First-principles data

## indium- and tungsten-doped TiO2 anatase (2 In and 1 W in place of titanium in 16 formula units), space group C2, fully optimized lattice, most stable atomic arrangement found
r2SCAN+rVV10 results
remark: not checked against measurements
maximum displacement of oxygen atoms from their ideal sites: 0.17 Å

## rock-salt MgO with 2 Ga and 2 Li on Mg sites in a 16-formula-unit supercell, lowest-energy arrangement identified, zero stress, space group P4/mmm
r2SCAN+rVV10 results
remark: not checked against measurements
maximum displacement of oxygen atoms from their ideal sites: 0.11 Å